Calculated properties

According to r²SCAN+D4, ZrSe2 [R-3m] has a total magnetic moment per atom of 0.00 μ_B/atom.
At the r²SCAN level, zinc cyanamide [#119] shows a total magnetic moment per atom of 0.00 μ_B/atom.
At the r²SCAN level, Cd2PoSe [#31] shows a volumetric mass density of 6.39 g/cm^3, an energy relative to the most stable decomposition products of 20 meV per atom, an energy of cohesion of 2.26 eV per atom and a density of states at the Fermi energy of 0.00 per eV per atom.
According to r²SCAN+rVV10 with independent particles and HSE06's gap, CsInBr2Cl [#139] has an independent-particle electronic dielectric constant of 4.63, a variation of the optical absorption onset with polarisation of 0.00 eV and an absorption coefficient at 589 nm of 0.00 per μm.
According to r²SCAN+rVV10, Li4CdP2 [#166] (remark: without LO-TO splitting) has a highest-frequency Γ mode without LO–TO splitting of 417 1/cm.
At the HSE level, Bi2IrSe4Cl [#12] shows a calculated E_gap of 1.04 eV.
At the r²SCAN level, LaLuSc2O6 [#11] shows a volume per atom of 12.7 Å3/atom.
According to r²SCAN+rVV10 with independent particles and HSE06's gap, where absorption reaches 1 per μm, TiOBr2 [Imm2] (remark: by direct transitions alone, 0.19 eV above the indirect gap) has an E(α = 1 μm⁻¹) of 2.84 eV.
According to r²SCAN, Na2PbSnF6 [R3] (remark: without LO-TO splitting) has a highest-frequency Γ mode without LO–TO splitting of 383 1/cm.
At the r²SCAN level, Li2SnSb2 [#122] shows a volume per atom of 29.0 Å3/atom.
According to r²SCAN, LaTi2O5F [#8] has a total magnetic moment per atom of 0.00 μ_B/atom.
According to r²SCAN, titanium(III) oxyfluoride [#123] has a volumetric mass density of 4.27 g/cm^3, an energy relative to the most stable decomposition products of -6 meV per atom and a density of states at the Fermi energy of 0.41 per eV per atom. As measured, TiOF (rutile, P42/mnm) has a density of 4.22 g/cm³ (X-ray density, X-ray cell).
At the r²SCAN level, BaSr2SiO5 [#140] (remark: without LO-TO splitting) shows a highest-frequency Γ mode without LO–TO splitting of 929 1/cm.
At the GGA-PBEsol level, cubic zirconium nitride shows a frequency of the lowest-lying optic mode at the zone centre of 501 1/cm and a highest zone-centre vibrational wavenumber excluding the longitudinal-optical (LO) shift of 501 1/cm.
At the r²SCAN+rVV10 level, CaPtGe2 [#63] shows an E_form of -0.79 eV per atom.
At the r²SCAN level, TaNi2Pt [#139] shows an E_form of -0.48 eV per atom.
At the r²SCAN, for the best-conducting or the mean polarisation level, Mg3NiPt2Sn3 [P3m1] (remark: above a zero of ε1 at 2.91 eV that is too damped to count) shows a lowest plasmon excitation energy (polarization-averaged or polarized along the best-conducting direction) of 14.91 eV.
According to r²SCAN+rVV10, MnGe3Te4 [#6] has a total magnetic moment per atom of 0.00 μ_B/atom.
At the r²SCAN level, TlAgTa2O6 [#44] shows a volume per atom of 14.7 Å3/atom.
At the r²SCAN+rVV10 level, NaAuSe [#67] shows a volume per atom of 25.5 Å3/atom.
According to GGA-PBEsol, low-temperature LaIr2Si2 has a minimum eigenvalue of the electron-phonon resistivity tensor ρe-ph at 300 K of 12.94 micro-ohm cm, a ratio of the largest to the smallest principal resistivity of 2.59, an electron-phonon resistivity at 77 K in the Ziman approximation of 3.16 micro-ohm cm, a phonon-limited temperature coefficient of resistivity α (300 K) of 0.38 % per K, a Drude relaxation time at 300 K of 13.9 fs and a ħω_p (PBEsol) of 4.01 eV.
According to r²SCAN+rVV10, from the optical spectrum, Ag2Te3S [P-3m1] has a plasma frequency of the conduction electrons of 2.44 eV.
According to r²SCAN, SrCaNF [R3m] has an E_form of -2.15 eV per atom.
According to r²SCAN, TbPo [P-6m2] (remark: 4f moments left out) has a largest local moment of 0.32 μ_B, a μ0M of 0.15 T, a magnitude of the spin polarisation of the Fermi-level density of states of 17 % and a FM stabilisation energy against the most favourable competing order of 9.1 meV per magnetic atom.